| formula | system | functional | remark | result |
|---|---|---|---|---|
| the reaction RhF* → Rh* + F* on Rh(111) precovered with 23.8 B per nm² | 1.01 nm² cell | optB88-vdW//rev-vdW-DF2 | the same calculation in rev-vdW-DF2 missed its lab check on clean surfaces' barriers; the layer has a lower arrangement that the search missed; the saddle has no imaginary mode on a rigid slab; the surface itself rearranges; counts from the reactant's rearranged layer | E_TS(covered) − E_TS(clean), both relative to the gas phase -2.43 eV |
| H⁻ formation from gaseous GeH2F by electron-induced ion-pair dissociation, leaving GeHF⁺ | - | r2SCAN-D4//ωB97X-D3(BJ) | not checked against measurements | thermodynamic threshold (T = 0 K) 10.92 eV |